PET-OMat-S (machine-learned potential) predicts that Ga1 Zr5 in Cmmm, #65 has a volume of 22 Å³/atom. PET-OMAD-S (machine-learned potential) gives In2Al4P5Bi in P3m1 a volume of 24 Å³/atom.